Calculated properties

Crystal  Case  Theory  Remark  Result
reaction AlH3(N(CH3)3)* → AlH2(N(CH3)3)* + H* on Al-terminated θ-CuAl2(001) precovered with 6.2 I per nm²  supercell area of 1.46 nm²  optB88-vdW//rev-vdW-DF2  the same calculation in rev-vdW-DF2 missed its lab check on clean surfaces' barriers; it binds differently on the clean surface  difference in gas-referenced transition-state energy between the covered and clean surfaces (covered − clean) 0.53 eV
bare m-ZrO$_2$($\bar{1}$11) surface  surface Zr atom (bonded to 6 O, and to Cl of the adsorbate; 1.3 Å below the adsorbate-free surface's top heavy atom; one of 4 alike) beside the adsorbed product of the step TiCl3* → TiCl2* + Cl* (earlier: TiCl4 dissociates at its bond to Cl), adsorbate coverage of 0.75 per nm²  r²SCAN ΔSCF on r²SCAN+rVV10 geometries  its lab check passed, but had no case like this; the product may have lower forms; less sure for a transition metal in a compound  ΔE$_B$(Zr 3d5/2) relative to the substrate line 0.19 eV; Zr 3d5/2 core-level shift excluding final-state screening, relative to the same line of the substrate 0.19 eV; final-state contribution to the Zr 3d5/2 core-level shift relative to the substrate peak 0.00 eV